## Mg2IrSi [P6_3/mmc]
r²SCAN results
DOS at the Fermi level: 0.18 per eV per atom

## Ba3Np2PuO9 [C2/m]
HSE results
calculated band gap: 2.8 eV

## CsBiVI6 [P312]
HSE results
calculated band gap: 3.0 eV

## Np2CmO6 [C2]
r2SCAN+U results
E above hull: 17 meV atom⁻¹
ρ: 11.2 g/cm^3
total moment μ_tot: 12 μB per formula unit